Simulation summary

We ran DFT (PBE) on ScAlN2 (space group C2/m) (+1% biaxial strain in the (11-20) plane ({110} of the parent cubic lattice)) and found that its lattice constant a is 5.349 Å, its unit-cell parameter b is 3.044 Å and its c is 5.300 Å.